crystal  space group  case  functional  remark  result
NbC (niobium(IV) carbide)  Fm-3m  bound O–vacancy pair, with the vacancy on the Nb site,, O with 5 Nb in its coordination shell, host C pushed out of the lattice sites  r²SCAN  not checked against measurements  ZPE-uncorrected E_bind(O_i–vacancy) with attraction taken as positive 3.70 eV; interstitial O–vacancy binding energy including zero-point energy (positive = attractive) 3.70 eV
ZrSi2 (zirconium disilicide)  Cmcm  bound O–vacancy pair, with the vacancy on the Si site,, lowest-energy Si site, O coordinated by 1 Si and 2 Zr  r2SCAN+rVV10 on rescaled r2SCAN geometries  not checked against measurements  ZPE-uncorrected E_bind(O_i–vacancy) with attraction taken as positive 1.14 eV; E_b(O–vacancy) for interstitial O (positive = bound, incl. r²SCAN ZPE) 1.15 eV